When a freestanding sheet of Fe2AsCl (+0.8% uniaxial strain along a shortest lattice vector) is calculated with DFT-PBEsol, the net magnetic moment is 1.19 μB per atom.
When LaBiFe2O6 in R3, no. 146 (-1% biaxial strain in the (0001) plane) is calculated with DFT-PBE, the net magnetic moment is 0.00 μB per atom.
We ran DFT-PBEsol on CaMnAsBr in Pmm2, no. 25 (remark: not the ground state) and found that its net magnetic moment is 1.22 μB per atom.
When Sr4MgV3O12 in P1, no. 1 is calculated with DFT (r2SCAN), the net magnetic moment is 0.05 μB per atom.
We ran rev-vdW-DF2 on MnAuP in P-62m, no. 189 and found that its net magnetic moment is 1.29 μB per atom.
When Lu4CoNi2Ge12 in Pmm2 is calculated with DFT-PBE, the net magnetic moment is 0.00 μB per atom.
When MnFePt6 in P4/mmm is calculated with MS2, the net magnetic moment is 1.12 μB per atom.
When CoAg in P-6m2, no. 187 (-2% uniaxial strain along [11-20]) is calculated with WC, the net magnetic moment is 0.88 μB per atom.
We ran DFT-PBE on Fe4O3F5 in Amm2, no. 38 (-0.75% uniaxial strain along [010]) and found that its net magnetic moment is 0.04 μB per atom.
We ran DFT-PBEsol on manganese gallium nitride (Mn3GaN) in P4/mmm, no. 123 (-1.5% biaxial strain in the (001) plane) (remark: not the ground state) and found that its net magnetic moment is 0.00 μB per atom.
We ran DFT (r2SCAN) on Co5Ni2SiGe3 in P-6m2, no. 187 (at 6 GPa) and found that its net magnetic moment is 0.37 μB per atom.
We ran DFT (r2SCAN) on InZnVO4 in P2221, no. 17 and found that its net magnetic moment is 0.14 μB per atom.
When NaCoPbO4 in Cmcm, no. 63 is calculated with PBE+U, the net magnetic moment is 0.00 μB per atom.
We ran DFT (r2SCAN) on TiVMn2B2 in Fmm2 and found that its net magnetic moment is 0.48 μB per atom.
We ran mBJ on Co2SiWO7 in Cm, no. 8 and found that its net magnetic moment is 0.55 μB per atom.
We ran DFT-PBE on EuHfO2Cl2 in P4mm and found that its net magnetic moment is 1.16 μB per atom.
When SrPbRu2O6 in I-42m, no. 121 (+2% biaxial strain in the (110) plane, other dimensions held) is calculated with DFT-PBEsol, the net magnetic moment is 0.33 μB per atom.
We ran DFT-PBEsol on Cu2SnO4 in Fd-3m and found that its net magnetic moment is 0.29 μB per atom.
When Ni6GeO8 in P63mc, no. 186 is calculated with DFT (r2SCAN), the net magnetic moment is 0.00 μB per atom.
We ran DFT-PBE on B2 iron rhodium (-1.5% biaxial strain in the (001) plane) and found that its net magnetic moment is 2.10 μB per atom. Experiment gives unstrained FeRh (CsCl-type, Pm-3m) a saturation moment per atom of 1.85 μB (polycrystal, 52.0 at.% Rh; high-temperature ferromagnetic phase, extrapolated to 0 K, magnetization).
We ran hybrid DFT (HSE06) on iron indium sulfide (FeIn2S4) in Fd-3m, no. 227 (+3.6% uniaxial strain along [001]) and found that its net magnetic moment is 0.57 μB per atom.
When CoNiCu in Imm2 (+3% biaxial strain in the (100) plane) is calculated with DFT-PBEsol, the net magnetic moment is 0.76 μB per atom.
When ScRuFe2O6 in R3, no. 146 (+0.75% shear strain between [0001] and [11-20]) is calculated with DFT-PBEsol, the net magnetic moment is 0.10 μB per atom.
When Mn2CoAgSb2 in R3m, no. 160 (-1% uniaxial strain along [11-20]) is calculated with DFT-PBE, the net magnetic moment is 1.34 μB per atom.
When VCuI2H in P2/m, no. 10 is calculated with DFT (r2SCAN), the net magnetic moment is 0.00 μB per atom.
We ran DFT-PBEsol on TaNbCo4 in F-43m, no. 216 (-1% uniaxial strain along [001]) and found that its net magnetic moment is 0.11 μB per atom.
We ran r2SCAN+rVV10 on Fe3N4 in Fd-3m (on the lattice of Fe3O4) and found that its net magnetic moment is 0.01 μB per atom.
When iron monosilicide (FeSi) in Fm-3m, no. 225 is calculated with AM05 (remark: not the ground state), the net magnetic moment is 0.52 μB per atom. Measurements on FeSi (phase not stated) find a saturation moment per atom of 0.1 μB (5 K, disordered alloy, per Fe atom, magnetisation measurements).
When MnNiO2 in P4/mmm, no. 123 is calculated with DFT (r2SCAN), the net magnetic moment is 1.65 μB per atom.
When RhCo3 in Cmmm, no. 65 (+1.5% shear strain between [001] and [010]) is calculated with DFT-PBE, the net magnetic moment is 1.45 μB per atom.
We ran DFT-PBE on MnCoSn in P63/mmc and found that its net magnetic moment is 1.16 μB per atom. Experimentally, MnCoSn (P63/mmc) has a saturation moment per atom of 0.7 μB (Ni2In type).
We ran DFT-PBE on lithium nickel oxide (LiNiO2) in P4/mmm, no. 123 (-0.75% biaxial strain in the (110) plane) and found that its net magnetic moment is 0.04 μB per atom.